monoclinic ZrO2 (P21/c), As on O's site, on the O site with 3 Zr neighbours at a mean 2.09 Å, net spin 0 μB at charge +5 and 1 μB at charge +4, in a metastable form at charge +4 by HISS + one-dimensional multiphonon theory with HSE06 coupling (remark: it has rearranged away from the named sites; one charge is never the lowest (negative U); from an extrapolated curve; other routes probably dominate; depends on where the coupling is taken; such values missed their lab check badly, and real capture can be far faster) → direct multiphonon-emission cross section for conduction-band electron capture at room temperature, q = +5 6.6e-19 cm²
zinc oxide (ZnO), gold at the zinc position, net spin 1 μB at charge 0 and 0 μB at charge -1 by DD-r²SCAN + one-dimensional multiphonon theory with HSE06 coupling (remark: from an extrapolated curve; other routes probably dominate; depends on where the coupling is taken; such values missed their lab check badly, and real capture can be far faster) → σ$_p$(T = 300 K) for direct multiphonon capture of a hole at a defect of charge -1 1.2e-18 cm²
α-alumina (No. 167), carbon-hydrogen pair (C$_\text{O}$–H$_\text{i}$), net spin 1 μB at charge +2 and 0 μB at charge +1, in a metastable form at charge +2 by DD-r²SCAN + one-dimensional multiphonon theory with HSE06 coupling (remark: one charge is never the lowest (negative U); such values missed their lab check badly, and real capture can be far faster) → σ$_p$(T = 300 K) for direct multiphonon capture of a hole at a defect of charge +1 2.9e-20 cm²
silicon (Si), aluminum-tin pair (Al$_\text{Si}$–Sn$_\text{Si}$), net spin 1 μB at charge 0 and 0 μB at charge -1 by HISS + one-dimensional multiphonon theory with HSE06 coupling (remark: the pair isn't bound at some charges; from an extrapolated curve; near or past the s-wave limit, so it only shows fast capture; such values missed their lab check badly, and real capture can be far faster) → σ$_p$(T = 300 K) for direct multiphonon capture of a hole at a defect of charge -1 1.8e-13 cm²